Compound  Symmetry  System  Theory  Result
(001)-oriented Ni3Ga4 surface  C2/m  film 9.1 angstroms in thickness  GGA-PBEsol  mean distance to the nearest neighbour 2.372 Å; distance between the film's outermost nuclei 7.404 Å; shortest distance between two atoms 2.339 Å
(11-20)-oriented MgZnSe2 surface  R3m  film 8.3 angstroms in thickness  GGA-PBE  mean distance to the nearest neighbour 2.464 Å; distance between the film's outermost nuclei 6.748 Å; shortest distance between two atoms 2.405 Å
(110)-oriented LaIrP surface  I41md  film 5.8 angstroms in thickness  r²SCAN  mean distance to the nearest neighbour 2.511 Å; distance between the film's outermost nuclei 4.236 Å; shortest distance between two atoms 2.273 Å
NaMgF3  Pnma  (001) surface, 8.0 Å film  r²SCAN  mean distance to the nearest neighbour 2.002 Å; distance between the film's outermost nuclei 7.115 Å; shortest distance between two atoms 1.885 Å
(010)-oriented GaAl4P4As surface  Cm  film 5.9 angstroms in thickness  GGA-PBE  mean distance to the nearest neighbour 2.367 Å; distance between the film's outermost nuclei 4.556 Å; shortest distance between two atoms 2.333 Å
SnGeSe2  Pmc21  sheet, 1 layer  rVV10  mean distance to the nearest neighbour 2.658 Å; height between the outermost atoms 2.730 Å; lattice constant a 4.146 Å; lattice constant b 4.463 Å
rhombohedral Bi  R-3m  (11-20) surface, 9.2 Å film  GGA-PBE  mean distance to the nearest neighbour 3.066 Å; distance between the film's outermost nuclei 6.720 Å; shortest distance between two atoms 3.066 Å
CoSi2  -  (111) thin film, t ≈ 9 Å, outermost Si atoms replaced with Fe  GGA-PBEsol  mean distance to the nearest neighbour 2.272 Å; distance from a replaced site to the nearest atom of the rest of the film 2.284 Å
HfZrSe2Te2  C2/m  atomically thin sheet, layer count 2  PBE+D3(BJ)  mean distance to the nearest neighbour 2.738 Å; height between the outermost atoms 10.22 Å; mean spacing of the layers 6.463 Å
(100)-oriented TiPdSi2 surface  Pmn21  film 7.8 angstroms in thickness  GGA-PBE  mean distance to the nearest neighbour 2.504 Å; distance between the film's outermost nuclei 6.147 Å; shortest distance between two atoms 2.400 Å
(11-20)-oriented ScAl3N4 surface  P3m1  film 8.0 angstroms in thickness  r²SCAN  mean distance to the nearest neighbour 1.869 Å; distance between the film's outermost nuclei 6.945 Å; shortest distance between two atoms 1.784 Å
(11-20)-oriented La2YLuO6 surface  P3m1  film 3.8 angstroms in thickness  GGA-PBE  mean distance to the nearest neighbour 2.165 Å; distance between the film's outermost nuclei 2.256 Å; shortest distance between two atoms 2.081 Å
(010)-oriented FeCoNi surface  Imm2  film 5.3 angstroms in thickness  GGA-PBEsol  mean distance to the nearest neighbour 2.433 Å; distance between the film's outermost nuclei 3.484 Å; shortest distance between two atoms 2.426 Å
Cu2O  Pn-3m  (111) surface, 9.8 Å film  GGA-PBEsol  mean distance to the nearest neighbour 1.825 Å; distance between the film's outermost nuclei 8.621 Å; shortest distance between two atoms 1.802 Å
VReSi4  -  (100) thin film, t_film ≈ 8 Å, surface ∥ parent {001}_tet, Ga replacing the outermost Si  GGA-PBEsol  mean distance to the nearest neighbour 2.547 Å; height between the outermost atoms 6.583 Å; distance from a replaced site to the nearest atom of the rest of the film 2.607 Å
(110)-oriented chalcopyrite MgSnAs2 surface  I-42d  film 6.5 angstroms in thickness  r²SCAN  mean distance to the nearest neighbour 2.577 Å; distance between the film's outermost nuclei 4.911 Å; shortest distance between two atoms 2.493 Å
(11-20)-oriented KBrF6 surface  R-3  film 3.8 angstroms in thickness  GGA-PBEsol  mean distance to the nearest neighbour 1.987 Å; distance between the film's outermost nuclei 2.619 Å; shortest distance between two atoms 1.880 Å
(10-10)-oriented MoN surface  P63/mmc  film 4.9 angstroms in thickness  GGA-PBEsol  mean distance to the nearest neighbour 2.070 Å; distance between the film's outermost nuclei 3.803 Å; shortest distance between two atoms 2.064 Å
(010)-oriented CoNiGeSi surface  Pmc21  film 17.5 angstroms in thickness  GGA-PBEsol  mean distance to the nearest neighbour 2.270 Å; distance between the film's outermost nuclei 16.14 Å; shortest distance between two atoms 2.218 Å
(11-20)-oriented wurtzite CdTe surface  P63mc  film 11.7 angstroms in thickness  GGA-PBE  mean distance to the nearest neighbour 2.823 Å; distance between the film's outermost nuclei 9.730 Å; shortest distance between two atoms 2.785 Å
Zn2SSe  R3m  (11-20) surface, 5.8 Å film  GGA-PBEsol  mean distance to the nearest neighbour 2.302 Å; distance between the film's outermost nuclei 4.321 Å; shortest distance between two atoms 2.248 Å
(11-20)-oriented InBAs2 surface  P3m1  film 5.6 angstroms in thickness  GGA-PBEsol  mean distance to the nearest neighbour 2.194 Å; distance between the film's outermost nuclei 4.474 Å; shortest distance between two atoms 2.019 Å
(10-10)-oriented Ti3CN2 surface  P-3m1  film 7.8 angstroms in thickness  GGA-PBEsol  mean distance to the nearest neighbour 1.971 Å; distance between the film's outermost nuclei 6.542 Å; shortest distance between two atoms 1.884 Å
AgIn  -  (100) film, about 12 Å thick ({101} on the underlying tetragonal axes), with Au for the outermost In  GGA-PBE  mean distance to the nearest neighbour 2.838 Å; height between the outermost atoms 9.147 Å; distance from a replaced site to the nearest atom of the rest of the film 2.783 Å